When the recoil ejection of Ti from the surface of initially bare TiN(100), then modified (N replaced by O: 11.2 per nm²) (kick along the outward normal to the Ti atom, which has 5 Ti-O bonds to the surface and lies 0.88 Å below the highest atom, 0.71 nm² cell at 0 K, one trajectory after a recoil of 5.955 eV) is calculated with r2SCAN molecular dynamics, the maximum restoring force F_max on Ti is 2.27 eV/Å, the Ti height change z − z_0 at the peak restoring force is 1.48 Å, the off-normal flight angle at the point of Ti escape is 48 deg, the lateral translational energy of Ti upon detachment from the surface is 0.24 eV, the slab kinetic energy as the Ti atom clears the surface is 0.51 eV and the greatest atomic displacement in the substrate at the instant the recoiling Ti escapes is 0.26 Å.